We ran optB86b-vdW on a 4-layer stack of MoSi2N4 in AbBcBbA BcCaCcB AbBcBbA BcCaCcB stacking (site order: bottom to top, uppercase = anion) (remark: not checked against measurements) and found that its van der Waals gap between the facing atomic planes of layers 1 and 2 from the bottom is 2.985 Å, its van der Waals gap between the facing atomic planes of layers 2 and 3 from the bottom is 2.983 Å and its van der Waals gap between the facing atomic planes of layers 3 and 4 from the bottom is 2.985 Å.

When a 5-layer stack of WS2 in AbA CaC BcB CbC BcB stacking (site order: bottom to top, uppercase = anion) is calculated with r2SCAN+rVV10, the van der Waals gap between the facing atomic planes of layers 1 and 2 from the bottom is 3.126 Å, the van der Waals gap between the facing atomic planes of layers 2 and 3 from the bottom is 3.117 Å, the van der Waals gap between the facing atomic planes of layers 3 and 4 from the bottom is 3.126 Å and the van der Waals gap between the facing atomic planes of layers 4 and 5 from the bottom is 3.135 Å.

When a 4-layer stack of MoS2 in AbA BcB CbC AcA stacking (sites lettered from the bottom, anions in capitals) is calculated with rev-vdW-DF2 (remark: not checked against measurements), the van der Waals gap between the facing atomic planes of layers 1 and 2 from the bottom is 3.018 Å, the van der Waals gap between the facing atomic planes of layers 2 and 3 from the bottom is 3.039 Å and the van der Waals gap between the facing atomic planes of layers 3 and 4 from the bottom is 3.018 Å.

When a 5-layer stack of BN in Ab Ca Bc Ca Ac stacking (site order: bottom to top, uppercase = anion) is calculated with r2SCAN+rVV10, the van der Waals gap between the facing atomic planes of layers 1 and 2 from the bottom is 3.277 Å, the van der Waals gap between the facing atomic planes of layers 2 and 3 from the bottom is 3.262 Å, the van der Waals gap between the facing atomic planes of layers 3 and 4 from the bottom is 3.262 Å and the van der Waals gap between the facing atomic planes of layers 4 and 5 from the bottom is 3.289 Å.

When a stack of MoS2, WS2 and MoS2 (bottom to top) in AbA BcB AbA stacking (sites lettered from the bottom, anions in capitals, strained to a common lattice) is calculated with optB86b-vdW (remark: not checked against measurements), the van der Waals gap between the facing atomic planes of layers 1 and 2 from the bottom is 3.056 Å and the van der Waals gap between the facing atomic planes of layers 2 and 3 from the bottom is 3.056 Å.

When a 3-layer stack of GaSe in AbbA CaaC AccA stacking (sites lettered from the bottom, anions in capitals) is calculated with optB86b-vdW (remark: not checked against measurements), the van der Waals gap between the facing atomic planes of layers 1 and 2 from the bottom is 3.214 Å and the van der Waals gap between the facing atomic planes of layers 2 and 3 from the bottom is 3.244 Å.

We ran r2SCAN+rVV10 on a stack of α-In2Se3 (fourfold side up), α-In2Se3 (fourfold side down) and α-In2Se3 (fourfold side down) (bottom to top) in AcBbA CbBaC AbBcA stacking (site order: bottom to top, uppercase = anion) (remark: not checked against measurements; rough, as the gap is nearly or fully closed) and found that its van der Waals gap between the facing atomic planes of layers 1 and 2 from the bottom is 3.087 Å and its van der Waals gap between the facing atomic planes of layers 2 and 3 from the bottom is 3.098 Å.

When a 5-layer stack of H-MoTe2 in AbA BcB AbA BcB AbA stacking (site order: bottom to top, uppercase = anion) is calculated with optB86b-vdW (remark: not checked against measurements), the van der Waals gap between the facing atomic planes of layers 1 and 2 from the bottom is 3.446 Å, the van der Waals gap between the facing atomic planes of layers 2 and 3 from the bottom is 3.451 Å, the van der Waals gap between the facing atomic planes of layers 3 and 4 from the bottom is 3.451 Å and the van der Waals gap between the facing atomic planes of layers 4 and 5 from the bottom is 3.446 Å.

We ran LDA on a stack of MoSe2, MoSe2 and WSe2 (bottom to top) in AbA BcB CbC stacking (stacking listed bottom to top, anions in uppercase, layers strained to a common in-plane lattice constant) (remark: not checked against measurements) and found that its van der Waals gap between the facing atomic planes of layers 1 and 2 from the bottom is 3.042 Å and its van der Waals gap between the facing atomic planes of layers 2 and 3 from the bottom is 3.056 Å.

When a 5-layer WSe2 slab with the stacking sequence AbA-BaB-AcA-BaB-AbA (site order: bottom to top, uppercase = anion) is calculated with LDA (remark: not checked against measurements), the van der Waals gap between the facing atomic planes of layers 1 and 2 from the bottom is 3.066 Å, the van der Waals gap between the facing atomic planes of layers 2 and 3 from the bottom is 3.090 Å, the van der Waals gap between the facing atomic planes of layers 3 and 4 from the bottom is 3.090 Å and the van der Waals gap between the facing atomic planes of layers 4 and 5 from the bottom is 3.066 Å.

When a stack of α-In2Se3-type Ga2Se3 (fourfold side up), α-In2Se3-type Ga2Se3 (fourfold side up) and α-In2Se3-type Ga2Se3 (fourfold side down) (bottom to top) in AcBbA BaCcB CaAbC stacking (site order: bottom to top, uppercase = anion) is calculated with r2SCAN+rVV10 (remark: not checked against measurements; rough, as the gap is nearly or fully closed), the van der Waals gap between the facing atomic planes of layers 1 and 2 from the bottom is 3.291 Å and the van der Waals gap between the facing atomic planes of layers 2 and 3 from the bottom is 3.296 Å.

When a 4-layer stack of InSe in AbbA BccB CbbC BccB stacking (site order: bottom to top, uppercase = anion) is calculated with r2SCAN+rVV10, the van der Waals gap between the facing atomic planes of layers 1 and 2 from the bottom is 3.118 Å, the van der Waals gap between the facing atomic planes of layers 2 and 3 from the bottom is 3.160 Å and the van der Waals gap between the facing atomic planes of layers 3 and 4 from the bottom is 3.166 Å.

We ran rev-vdW-DF2 on 4L MoSe2 (AbA-CaC-BcB-CbC) (site order: bottom to top, uppercase = anion) (remark: not checked against measurements) and found that its van der Waals gap between the facing atomic planes of layers 1 and 2 from the bottom is 3.153 Å, its van der Waals gap between the facing atomic planes of layers 2 and 3 from the bottom is 3.155 Å and its van der Waals gap between the facing atomic planes of layers 3 and 4 from the bottom is 3.163 Å.

When a 3-layer stack of WSi2N4 in AbBcBbA CaAbAaC AcCbCcA stacking (sites lettered from the bottom, anions in capitals) is calculated with optB86b-vdW (remark: not checked against measurements), the van der Waals gap between the facing atomic planes of layers 1 and 2 from the bottom is 2.990 Å and the van der Waals gap between the facing atomic planes of layers 2 and 3 from the bottom is 2.886 Å.